compound & symmetry & case & method & result \\
\hline
Zr26Ni27Sn27 & F-43m & - & r²SCAN & D_calc 7.72 g/cc; formation energy with respect to competing phases 42 meV per atom; atomization energy per atom 5.22 eV per atom; DOS at EF 0.14 per eV per atom \\
BaSrIr & P21/m & (10-4) surface & r²SCAN+rVV10 & surface formation energy 0.41 J/m² \\
(010)-oriented NbPtAl surface & Imma & - & r²SCAN & surface formation energy 2.40 J/m² \\
Sr6Cd2As2S5 & R-3m & - & r²SCAN & magnetic moment 0.00 μ_B/atom \\